Simulation summary

| crystal | space group | case | method | remark | result | measured |
|---|---|---|---|---|---|---|
| rhombohedral CsIF6 | No. 166 | - | EV93 | doubtful | hole mass (harmonic mean over directions) 7.143 m_e | - |
| monoclinic POF | No. 4 | - | r²SCAN+D3(BJ) | - | volume 15 Å³ per atom | - |
| Ba2TcH7 | Cm | - | HSE | - | computed band gap 2.7 eV | - |
| rhombohedral In2O3 | No. 160 | - | PBEsol on HSE06 bands + spin-orbit coupling | - | electron mobility at 300 K (mean over directions) 255.9 cm²/(V s); electron mobility at 300 K (in the basal plane) 280.0 cm²/(V s); electron mobility at 300 K (along c) 207.7 cm²/(V s) | In2O3 (Ia-3): electron mobility = 20 cm²/(V s), electron mobility = 160 cm²/(V s) (single crystal, undoped), electron mobility = 103 cm²/(V s) (1.4e+21 carriers per cm³, 298 K, n-type) |
| tetragonal TaNiCu2 | No. 99 | - | r²SCAN-L | - | density of states within about 0.2 eV of the Fermi level 0.551 states/eV per atom; mean Fermi velocity 4.277 10⁵ m/s | - |
| cubic Co3Si | No. 225 | - | r²SCAN | - | density 7.999 g/cm³; mean distance to the nearest neighbour 2.399 Å; lattice constant a 5.541 Å; mean distance from the Co site to its 8 nearest neighbours 2.399 Å | - |
| orthorhombic LaYNiCu | No. 38 | - | GGA-PBEsol | - | resistivity at 300 K 54 μΩ cm | - |
| monoclinic Li2InRhO4 | No. 10 | - | SevenNet-0 (machine-learned potential) | - | shear modulus (Hill average) 31.66 GPa; Young's modulus (Hill average) 86.17 GPa; Poisson's ratio (Hill average) 0.361; longitudinal speed of sound in a polycrystal 5.005 km/s; transverse speed of sound in a polycrystal 2.335 km/s; elastic Debye temperature 356.7 K | - |
| tetragonal Cd8Al | No. 139 | - | SevenNet-l3i5 (machine-learned potential) | - | formation energy 0.1 eV per atom | - |
| FeC2N2S2 | P-1 | - | vdW-DF-C09 | doubtful: it includes the strain energy of another functional's geometry | formation energy 0.1 eV per atom | - |
| tetragonal Hf2SnSb3 | No. 115 | biaxially strained by +1.5% in the (100) plane | N12 | - | volume 23 Å³ per atom | - |
| tetragonal BaSrZr2O6 | No. 121 | - | GGA-PBEsol | - | volume 14 Å³ per atom | - |